HSE06-D3(BJ)//r2SCAN+rVV10 run on (010) surface of fluorinated β-Ga₂O₃, 11.6 F atoms/nm², reaction Ga(acac)2* + F* → Ga vacancy + GaF(acac)2(g) at a top Ga atom (originally bonded to 3 F and 2 O), 1.37 nm² slab cell (remark: not checked against measurements; a state may be metastable; the surface is metastable, as it has a lower form) finished: etch product desorption energy = 4.57 eV